Relaxed structures from a DFT study of Mg on Ga's site at the Ga core of the Lomer edge dislocation in GaP (F-43m)

They can include metastable forms and reference structures, such as a clean host or a free molecule. Learned potentials proposed many of the starting structures, and made any amorphous part.

The defect in the dipole's cell (Ga279MgP280, charge -1), relaxed in r2SCAN:
560
Lattice="19.1433 -19.3605 -1.9294 19.1434 19.3605 1.9258 0 0 15.4207" pbc="T T T"
P 10.207 -5.189 -0.083
Ga 19.171 -17.304 -0.002
P 17.366 -15.871 -0.002
P 21.184 -15.922 -0.002
Ga 19.653 -11.771 -0.002
Ga 23.489 -11.804 -0.002
Ga 15.906 -11.669 0
Ga 12.144 -11.501 -0.001
P 25.49 -10.456 -0.003
P 21.59 -10.387 -0.003
P 14.078 -10.26 0
P 17.818 -10.336 -0.001
P 10.207 -10.249 0
Ga 8.309 -6.418 -0.023
Ga 12.105 -6.418 -0.024
Ga 15.86 -6.301 -0.001
Ga 19.588 -6.22 -0.003
Ga 23.448 -6.208 -0.003
Ga 27.378 -6.126 -0.003
Ga 31.324 -6.127 -0.003
P 6.47 -5.022 0.002
P 13.944 -5.022 0.001
P 17.657 -4.841 -0.002
P 21.468 -4.828 -0.002
P 25.355 -4.771 -0.003
P 33.347 -4.772 -0.003
P 29.351 -4.656 -0.002
Ga 8.997 -1.185 -0.003
Ga 11.418 -1.185 0
Ga 5.336 -0.796 0.009
Ga 15.078 -0.796 0.007
Ga 1.474 -0.716 0.001
Ga 18.941 -0.716 0
Ga 22.829 -0.67 -0.002
Ga 35.873 -0.67 -0.003
Ga 26.782 -0.575 -0.002
Ga 31.922 -0.576 -0.003
P 18.789 -18.65 1.926
Ga 21.395 -14.554 1.925
Ga 17.583 -14.509 1.925
P 23.404 -13.2 1.925
P 19.542 -13.14 1.925
P 15.836 -12.998 1.926
Ga 10.207 -8.95 1.926
Ga 14.057 -8.957 1.926
Ga 17.817 -8.993 1.926
Ga 21.593 -8.996 1.925
Ga 25.482 -9.025 1.925
P 8.276 -7.69 1.927
P 12.138 -7.69 1.926
P 15.943 -7.622 1.926
P 19.687 -7.589 1.925
P 23.529 -7.612 1.925
P 27.417 -7.563 1.925
Mg 10.208 -3.857 1.929
Ga 6.588 -3.698 1.926
Ga 13.827 -3.698 1.926
Ga 17.48 -3.48 1.925
Ga 21.292 -3.451 1.925
Ga 25.226 -3.371 1.925
Ga 33.478 -3.373 1.925
Ga 29.352 -3.222 1.925
P 8.367 -2.32 1.925
P 12.048 -2.32 1.927
P 4.894 -2.14 1.927
P 15.521 -2.14 1.925
P 19.3 -2.065 1.926
P 23.15 -2.033 1.925
P 35.552 -2.033 1.924
P 27.155 -1.927 1.925
P 31.549 -1.929 1.925
Ga 7.856 1.818 1.927
Ga 12.559 1.818 1.927
Ga 3.887 2.009 1.927
Ga 16.528 2.009 1.926
Ga 20.387 2.057 1.926
Ga 24.174 2.119 1.926
Ga 34.527 2.118 1.924
Ga 27.699 2.578 1.925
Ga 30.999 2.573 1.925
P 10.207 2.982 1.927
P 5.989 3.328 1.927
P 14.425 3.328 1.926
P 18.373 3.438 1.926
P 22.191 3.49 1.926
P 25.755 3.772 1.925
P 32.942 3.769 1.925
P 29.351 4.121 1.925
Ga 8.267 7.414 1.927
Ga 12.148 7.413 1.926
Ga 16.069 7.556 1.926
Ga 19.905 7.59 1.926
Ga 23.651 7.693 1.927
Ga 27.414 7.86 1.925
P 10.207 8.882 1.927
P 14.068 8.904 1.926
P 17.967 8.973 1.926
P 21.739 9.026 1.926
P 25.48 9.101 1.927
Ga 19.97 13.14 1.925
Ga 23.698 13.059 1.926
Ga 16.111 13.152 1.926
P 18.09 14.533 1.926
P 21.901 14.519 1.926
Ga 5.336 -0.796 3.846
Ga 15.078 -0.796 3.844
Ga 19.17 -17.303 3.853
P 17.366 -15.87 3.853
P 21.183 -15.921 3.853
Ga 19.653 -11.771 3.853
Ga 23.489 -11.804 3.852
Ga 15.906 -11.669 3.852
Ga 12.144 -11.501 3.854
P 25.49 -10.456 3.852
P 21.59 -10.387 3.852
P 14.078 -10.26 3.852
P 17.818 -10.336 3.853
P 10.207 -10.249 3.853
Ga 8.309 -6.418 3.877
Ga 12.105 -6.418 3.876
Ga 15.86 -6.302 3.852
Ga 19.587 -6.22 3.854
Ga 23.447 -6.208 3.853
Ga 27.378 -6.126 3.852
Ga 31.324 -6.127 3.852
P 10.207 -5.19 3.938
P 6.47 -5.022 3.851
P 13.944 -5.022 3.851
P 17.657 -4.841 3.853
P 21.468 -4.828 3.853
P 25.355 -4.771 3.852
P 33.347 -4.772 3.852
P 29.351 -4.656 3.852
Ga 8.997 -1.185 3.853
Ga 11.418 -1.185 3.855
Ga 1.473 -0.715 3.854
Ga 18.942 -0.715 3.852
Ga 22.829 -0.67 3.853
Ga 35.873 -0.67 3.852
Ga 26.782 -0.575 3.853
Ga 31.922 -0.575 3.852
P 7.426 0.529 3.872
P 12.988 0.529 3.871
P 3.524 0.662 3.855
P 16.89 0.662 3.853
P 20.769 0.711 3.854
P 24.656 0.784 3.853
P 34.046 0.784 3.852
P 28.228 1.296 3.852
P 30.468 1.291 3.852
Ga 10.207 4.447 3.853
Ga 6.148 4.713 3.853
Ga 14.266 4.712 3.853
Ga 18.163 4.807 3.853
Ga 21.975 4.852 3.853
Ga 25.659 5.096 3.853
Ga 33.04 5.093 3.852
Ga 29.351 5.37 3.852
P 8.246 5.97 3.854
P 12.168 5.97 3.854
P 16.154 6.16 3.853
P 20.016 6.221 3.853
P 23.72 6.365 3.853
P 27.418 6.574 3.853
P 31.284 6.574 3.852
Ga 10.208 10.325 3.854
Ga 14.076 10.335 3.854
Ga 17.965 10.364 3.854
Ga 21.741 10.369 3.853
Ga 25.501 10.403 3.853
P 16.03 11.748 3.854
P 23.615 11.739 3.853
P 12.141 11.797 3.854
P 19.871 11.771 3.853
Ga 18.267 15.909 3.854
Ga 22.078 15.881 3.853
P 20.258 17.296 3.853
P 18.79 -18.65 5.78
Ga 21.395 -14.553 5.78
Ga 17.583 -14.509 5.78
P 23.401 -13.195 5.782
P 19.542 -13.14 5.78
P 15.836 -12.997 5.78
Ga 10.207 -8.961 5.785
Ga 14.075 -8.979 5.79
Ga 17.82 -8.995 5.781
Ga 21.595 -8.996 5.78
Ga 25.482 -9.024 5.78
P 8.259 -7.723 5.794
P 12.155 -7.723 5.793
P 15.946 -7.624 5.78
P 19.689 -7.59 5.781
P 23.529 -7.612 5.78
P 27.417 -7.563 5.78
Ga 10.207 -3.896 5.811
Ga 6.587 -3.715 5.778
Ga 13.828 -3.716 5.778
Ga 17.456 -3.482 5.778
Ga 21.28 -3.452 5.78
Ga 25.221 -3.372 5.78
Ga 33.482 -3.373 5.779
Ga 29.352 -3.224 5.78
P 8.458 -2.426 5.785
P 11.956 -2.427 5.787
P 4.924 -2.128 5.78
P 15.49 -2.128 5.778
P 19.28 -2.066 5.78
P 23.142 -2.034 5.78
P 35.56 -2.034 5.779
P 27.152 -1.928 5.78
P 31.552 -1.929 5.78
Ga 7.849 1.846 5.785
Ga 12.565 1.846 5.785
Ga 3.886 2.011 5.781
Ga 16.529 2.011 5.779
Ga 20.388 2.058 5.78
Ga 24.174 2.119 5.78
Ga 34.527 2.119 5.779
Ga 27.699 2.578 5.78
Ga 30.999 2.573 5.78
P 10.207 2.993 5.786
P 5.981 3.342 5.788
P 14.434 3.342 5.787
P 18.374 3.44 5.781
P 22.192 3.49 5.781
P 25.756 3.772 5.78
P 32.942 3.769 5.779
P 29.351 4.121 5.779
Ga 8.267 7.414 5.781
Ga 12.148 7.414 5.781
Ga 16.068 7.556 5.781
Ga 19.905 7.59 5.78
Ga 23.652 7.693 5.779
Ga 27.414 7.86 5.78
P 10.207 8.882 5.782
P 14.068 8.904 5.781
P 17.967 8.973 5.781
P 21.739 9.026 5.78
P 25.48 9.101 5.779
Ga 19.97 13.14 5.782
Ga 23.698 13.059 5.779
Ga 16.112 13.152 5.782
P 18.09 14.533 5.781
P 21.901 14.519 5.78
Ga 19.171 -17.304 7.708
P 17.367 -15.872 7.707
P 21.184 -15.921 7.708
Ga 19.655 -11.771 7.708
Ga 23.488 -11.799 7.708
Ga 15.912 -11.678 7.712
Ga 12.146 -11.508 7.71
P 25.49 -10.454 7.708
P 21.589 -10.384 7.708
P 10.207 -10.259 7.71
P 14.084 -10.273 7.714
P 17.82 -10.338 7.708
Ga 8.296 -6.419 7.71
Ga 12.118 -6.419 7.71
Ga 15.865 -6.309 7.708
Ga 19.586 -6.22 7.708
Ga 23.446 -6.207 7.708
Ga 27.378 -6.126 7.708
Ga 31.325 -6.127 7.707
P 10.207 -5.165 7.734
P 6.463 -5.023 7.709
P 13.951 -5.023 7.709
P 17.653 -4.839 7.708
P 21.466 -4.827 7.708
P 25.354 -4.77 7.708
P 33.349 -4.771 7.707
P 29.351 -4.656 7.707
Ga 8.996 -1.185 7.705
Ga 11.419 -1.185 7.708
Ga 5.329 -0.792 7.707
Ga 15.085 -0.792 7.705
Ga 1.474 -0.716 7.709
Ga 18.941 -0.716 7.707
Ga 22.828 -0.67 7.708
Ga 35.874 -0.671 7.706
Ga 26.781 -0.575 7.707
Ga 31.922 -0.576 7.707
P 7.425 0.522 7.71
P 12.989 0.522 7.709
P 3.521 0.665 7.71
P 16.893 0.665 7.708
P 20.768 0.71 7.708
P 24.655 0.784 7.708
P 34.047 0.783 7.706
P 28.228 1.295 7.707
P 30.468 1.29 7.707
Ga 10.207 4.453 7.71
Ga 6.145 4.721 7.712
Ga 14.27 4.721 7.712
Ga 18.163 4.807 7.708
Ga 21.975 4.852 7.708
Ga 25.659 5.095 7.707
Ga 33.041 5.093 7.707
Ga 29.351 5.369 7.707
P 8.245 5.974 7.711
P 12.169 5.973 7.711
P 16.157 6.165 7.711
P 20.016 6.221 7.708
P 23.72 6.365 7.707
P 27.417 6.572 7.707
P 31.284 6.572 7.706
Ga 10.208 10.326 7.709
Ga 14.076 10.336 7.709
Ga 17.964 10.364 7.709
Ga 21.738 10.367 7.708
Ga 25.483 10.381 7.717
P 16.029 11.748 7.709
P 23.612 11.737 7.707
P 12.141 11.797 7.709
P 19.869 11.771 7.709
Ga 18.278 15.908 7.708
Ga 22.101 15.878 7.706
P 20.278 17.294 7.708
P 18.79 -18.649 9.636
Ga 21.396 -14.554 9.636
Ga 17.587 -14.514 9.636
P 23.401 -13.196 9.633
P 19.543 -13.141 9.636
P 15.841 -13.006 9.636
Ga 10.207 -8.965 9.637
Ga 14.069 -8.972 9.636
Ga 17.82 -8.997 9.636
Ga 21.594 -8.996 9.636
Ga 25.482 -9.024 9.636
P 8.269 -7.711 9.637
P 12.145 -7.711 9.637
P 15.946 -7.626 9.636
P 19.687 -7.589 9.636
P 23.528 -7.611 9.636
P 27.417 -7.563 9.636
Ga 10.207 -3.878 9.638
Ga 6.584 -3.715 9.637
Ga 13.831 -3.716 9.637
Ga 17.458 -3.483 9.636
Ga 21.28 -3.452 9.636
Ga 25.221 -3.372 9.635
Ga 33.482 -3.373 9.635
Ga 29.352 -3.224 9.635
P 8.453 -2.42 9.636
P 11.962 -2.421 9.638
P 4.923 -2.127 9.638
P 15.492 -2.127 9.636
P 19.281 -2.065 9.636
P 23.142 -2.033 9.636
P 35.56 -2.034 9.635
P 27.152 -1.928 9.635
P 31.552 -1.929 9.635
Ga 7.855 1.833 9.637
Ga 12.559 1.833 9.637
Ga 3.886 2.012 9.638
Ga 16.528 2.012 9.636
Ga 20.386 2.056 9.635
Ga 24.173 2.118 9.635
Ga 34.528 2.118 9.634
Ga 27.699 2.577 9.634
Ga 30.999 2.572 9.634
P 10.207 2.988 9.637
P 5.986 3.335 9.637
P 14.428 3.335 9.637
P 18.374 3.44 9.636
P 22.191 3.489 9.635
P 25.755 3.77 9.634
P 32.943 3.767 9.634
P 29.351 4.119 9.634
Ga 8.267 7.418 9.637
Ga 12.148 7.417 9.637
Ga 16.07 7.561 9.637
Ga 19.904 7.589 9.636
Ga 23.645 7.683 9.638
Ga 27.412 7.853 9.636
P 10.207 8.884 9.637
P 14.068 8.906 9.637
P 17.969 8.976 9.637
P 21.738 9.024 9.635
P 25.473 9.087 9.641
Ga 19.971 13.141 9.636
Ga 23.693 13.052 9.635
Ga 16.113 13.152 9.637
P 18.092 14.534 9.636
P 21.905 14.521 9.636
P 10.207 -5.165 11.541
Ga 19.171 -17.304 11.565
P 17.366 -15.872 11.565
P 21.184 -15.921 11.563
Ga 19.655 -11.772 11.564
Ga 23.49 -11.805 11.563
Ga 15.913 -11.679 11.561
Ga 12.146 -11.508 11.563
P 25.491 -10.456 11.563
P 21.592 -10.387 11.563
P 10.207 -10.259 11.563
P 14.085 -10.273 11.559
P 17.82 -10.338 11.564
Ga 8.297 -6.419 11.564
Ga 12.118 -6.419 11.564
Ga 15.865 -6.309 11.564
Ga 19.586 -6.219 11.564
Ga 23.446 -6.207 11.563
Ga 27.378 -6.126 11.563
Ga 31.325 -6.127 11.563
P 6.463 -5.023 11.565
P 13.951 -5.023 11.565
P 17.653 -4.839 11.564
P 21.466 -4.827 11.563
P 25.354 -4.77 11.563
P 33.349 -4.771 11.563
P 29.351 -4.656 11.563
Ga 8.996 -1.185 11.566
Ga 11.419 -1.186 11.568
Ga 5.329 -0.792 11.568
Ga 15.085 -0.792 11.566
Ga 1.474 -0.715 11.566
Ga 18.941 -0.715 11.564
Ga 22.828 -0.67 11.563
Ga 35.874 -0.67 11.562
Ga 26.781 -0.575 11.563
Ga 31.922 -0.576 11.562
P 7.425 0.522 11.565
P 12.989 0.522 11.564
P 3.521 0.666 11.566
P 16.893 0.666 11.564
P 20.768 0.711 11.563
P 24.655 0.784 11.563
P 34.047 0.784 11.562
P 28.228 1.296 11.563
P 30.468 1.291 11.563
Ga 10.207 4.453 11.564
Ga 6.146 4.721 11.562
Ga 14.269 4.72 11.561
Ga 18.162 4.807 11.564
Ga 21.971 4.846 11.564
Ga 25.657 5.092 11.563
Ga 33.042 5.089 11.562
Ga 29.351 5.365 11.563
P 8.245 5.973 11.563
P 12.169 5.973 11.563
P 16.156 6.164 11.562
P 20.015 6.22 11.564
P 23.716 6.357 11.563
P 27.417 6.568 11.563
P 31.284 6.567 11.562
Ga 10.208 10.326 11.565
Ga 14.077 10.336 11.565
Ga 17.965 10.364 11.565
Ga 21.738 10.364 11.563
Ga 25.489 10.388 11.563
P 16.03 11.748 11.565
P 23.612 11.735 11.563
P 12.142 11.797 11.565
P 19.871 11.772 11.564
Ga 18.278 15.909 11.564
Ga 22.1 15.878 11.564
P 20.277 17.295 11.564
P 18.789 -18.65 13.491
Ga 21.396 -14.554 13.492
Ga 17.583 -14.509 13.492
P 23.404 -13.2 13.491
P 19.542 -13.14 13.491
P 15.837 -12.998 13.493
Ga 10.207 -8.961 13.489
Ga 14.075 -8.979 13.483
Ga 17.82 -8.995 13.492
Ga 21.595 -8.997 13.49
Ga 25.482 -9.025 13.49
P 8.259 -7.723 13.481
P 12.155 -7.723 13.48
P 15.946 -7.624 13.493
P 19.689 -7.59 13.49
P 23.529 -7.612 13.49
P 27.417 -7.564 13.49
Ga 10.207 -3.895 13.464
Ga 6.587 -3.715 13.495
Ga 13.828 -3.715 13.495
Ga 17.457 -3.482 13.493
Ga 21.28 -3.452 13.491
Ga 25.221 -3.372 13.491
Ga 33.482 -3.373 13.491
Ga 29.352 -3.224 13.491
P 8.458 -2.426 13.486
P 11.956 -2.427 13.488
P 4.924 -2.128 13.496
P 15.49 -2.128 13.494
P 19.28 -2.066 13.492
P 23.142 -2.033 13.491
P 35.56 -2.034 13.49
P 27.152 -1.927 13.491
P 31.552 -1.929 13.49
Ga 7.85 1.846 13.49
Ga 12.565 1.846 13.489
Ga 3.886 2.011 13.495
Ga 16.529 2.011 13.493
Ga 20.387 2.057 13.492
Ga 24.173 2.118 13.492
Ga 34.528 2.118 13.49
Ga 27.699 2.577 13.491
Ga 30.999 2.572 13.491
P 10.207 2.992 13.488
P 5.981 3.342 13.486
P 14.434 3.342 13.486
P 18.374 3.44 13.492
P 22.191 3.489 13.493
P 25.755 3.771 13.491
P 32.943 3.768 13.491
P 29.351 4.12 13.491
Ga 8.267 7.414 13.493
Ga 12.148 7.414 13.493
Ga 16.067 7.555 13.492
Ga 19.903 7.588 13.492
Ga 23.644 7.683 13.488
Ga 27.412 7.853 13.489
P 10.207 8.882 13.492
P 14.067 8.904 13.492
P 17.966 8.973 13.492
P 21.737 9.024 13.491
P 25.473 9.087 13.485
Ga 19.972 13.141 13.492
Ga 23.693 13.052 13.491
Ga 16.113 13.152 13.492
P 18.092 14.534 13.492
P 21.905 14.521 13.492
P 7.426 0.529 15.403
P 12.988 0.529 15.403
P 3.524 0.662 15.421
P 16.89 0.662 15.419
P 20.769 0.711 15.419
P 24.656 0.784 15.419
P 34.046 0.784 15.417
P 28.228 1.296 15.418
P 30.468 1.29 15.418
Ga 10.207 4.446 15.422
Ga 6.148 4.713 15.421
Ga 14.266 4.712 15.421
Ga 18.162 4.806 15.42
Ga 21.975 4.851 15.42
Ga 25.658 5.095 15.419
Ga 33.041 5.092 15.418
Ga 29.351 5.369 15.418
P 8.246 5.97 15.42
P 12.168 5.97 15.42
P 16.154 6.16 15.42
P 20.015 6.22 15.419
P 23.719 6.365 15.42
P 27.417 6.572 15.419
P 31.284 6.572 15.419
Ga 10.208 10.325 15.42
Ga 14.076 10.335 15.42
Ga 17.963 10.363 15.419
Ga 21.738 10.367 15.419
Ga 25.483 10.381 15.41
P 16.029 11.748 15.419
P 23.612 11.737 15.419
P 12.141 11.797 15.42
P 19.868 11.77 15.418
Ga 18.278 15.909 15.42
Ga 22.101 15.878 15.421
P 20.277 17.295 15.419
